DFT results

Calculations on Li$_2$ZnTi$_3$O$_8$ (space group P2$_1$3, cubic) (biaxially strained by -0.8% in the (001) plane) with DFT-r2SCAN yield an E$_{strain}$ of 0.778 meV/atom and an average in-plane stress (σ$_{xx}$ + σ$_{yy}$)/2 (tensile > 0) of -1.507 GPa.
Calculations on rock-salt YN (space group Fm-3m) (+1% uniaxial strain along [001]) with DFT-r2SCAN yield an E$_{strain}$ of 1.321 meV/atom and a tension-positive uniaxial stress of 2.831 GPa.
Calculations on wurtzite-stannite Cu$_2$HgGeS$_4$ (space group Pmn2$_1$, orthorhombic) (biaxially strained by +2.25% in the (010) plane) with MACE-MPA-0 (machine-learned potential) yield an E$_{strain}$ of 6.567 meV/atom and an average in-plane stress (σ$_{xx}$ + σ$_{yy}$)/2 (tensile > 0) of 2.263 GPa.
With DFT-r2SCAN, we obtain for Al6N2P3As (space group P3m1) (+2% biaxial strain in the (0001) plane, other dimensions held) an E$_{strain}$ of 9.631 meV/atom and an average in-plane stress (σ$_{xx}$ + σ$_{yy}$)/2 (tensile > 0) of 4.372 GPa.
With DFT-PBEsol, we obtain for GeSe2 (space group Fdd2) (+2.4% biaxial strain in the (100) plane, other dimensions held) an E$_{strain}$ of 2.748 meV/atom and an average in-plane stress (σ$_{xx}$ + σ$_{yy}$)/2 (tensile > 0) of 0.790 GPa.
Calculations on K$_2$AuCuSe$_2$ (space group C2/m, monoclinic) (biaxially strained by -0.75% in the (010) plane) with MACE-MPA-0 (machine-learned potential) yield an E$_{strain}$ of 0.555 meV/atom and an average in-plane stress (σ$_{xx}$ + σ$_{yy}$)/2 (tensile > 0) of -0.370 GPa.
With PET-OMat-S (machine-learned potential), we obtain for ZrTiPd$_2$Si$_2$ (space group R3m, rhombohedral) ((11$\bar{2}$0) in-plane biaxial strain of +2.4%, no out-of-plane cell relaxation) an E$_{strain}$ of 19.37 meV/atom and an average in-plane stress (σ$_{xx}$ + σ$_{yy}$)/2 (tensile > 0) of 6.914 GPa.
Calculations on tetradymite (Bi$_2$Te$_2$S) (strained +2.25% in shear between [1$\bar{1}$00] and [0001]) with rev-vdW-DF2 yield an E$_{strain}$ of 0.943 meV/atom and a stress in shear of 0.405 GPa.
With PET-MAD-S 1.6 (machine-learned potential), we obtain for Ni$_2$AuSn$_4$ (space group R$\bar{3}$m, rhombohedral) (biaxially strained by +2.4% in the (11$\bar{2}$0) plane) an E$_{strain}$ of 10.20 meV/atom and an average in-plane stress (σ$_{xx}$ + σ$_{yy}$)/2 (tensile > 0) of 3.300 GPa.
Calculations on LiCo$_2$IO$_6$ (space group R3, rhombohedral) (biaxially strained by +1.5% in the (10$\bar{1}$0) plane) with CHGNet 0.3.0 (machine-learned potential) (remark: doubtful: the cells may differ in a second way, such as a distortion that only some of them made, so their differences needn't come from the stated change) yield an E$_{strain}$ of -15.34 meV/atom and an average in-plane stress (σ$_{xx}$ + σ$_{yy}$)/2 (tensile > 0) of -1.163 GPa.
With SevenNet-l3i5 (machine-learned potential), we obtain for Ga4AlN2As3 (space group R3m) (-1% uniaxial strain along [1-100]) an E$_{strain}$ of 0.373 meV/atom and a tension-positive uniaxial stress of -0.667 GPa.
With CHGNet 0.3.0 (machine-learned potential), we obtain for LaYTa$_2$O$_8$ (space group P2, monoclinic) (strained +3.6% in shear between [010] and [001]) an E$_{strain}$ of 2.475 meV/atom and a stress in shear of 1.660 GPa.
With EAM (force field), we obtain for Fe$_3$PdNi$_{12}$ (space group P4/mmm, tetragonal) (strained +4.5% in shear between [001] and [110]) an E$_{strain}$ of 7.810 meV/atom and a stress in shear of 4.876 GPa.
With DFT-PBEsol, we obtain for Y$_3$ScO$_6$ (space group R$\bar{3}$, rhombohedral) (uniaxial [0001] strain of +1.5%) an E$_{strain}$ of 1.167 meV/atom and a tension-positive uniaxial stress of 1.927 GPa.
With DFT-r2SCAN, we obtain for MgZnO2 (space group Cm) (-0.8% biaxial strain in the (001) plane) an E$_{strain}$ of 0.934 meV/atom and an average in-plane stress (σ$_{xx}$ + σ$_{yy}$)/2 (tensile > 0) of -1.517 GPa.
Calculations on Y$_4$Au$_3$Zn (space group P4/mmm, tetragonal) (biaxially strained by -2% in the (001) plane) with PET-OMAD-S (machine-learned potential) yield an E$_{strain}$ of 6.396 meV/atom and an average in-plane stress (σ$_{xx}$ + σ$_{yy}$)/2 (tensile > 0) of -2.289 GPa.